{"compound": "Ga2Al3BSb5As", "space_group": "#8", "method": "r2SCAN meta-GGA", "average nearest-neighbor distance for arsenic atoms [Å]": 2.138, "average nearest-neighbor distance for antimony atoms [Å]": 2.526}
{"compound": "Al3BAs3P", "space_group": "#8", "method": "r2SCAN meta-GGA", "average nearest-neighbor distance for arsenic atoms [Å]": 2.255, "average nearest-neighbor distance for phosphorus atoms [Å]": 1.985}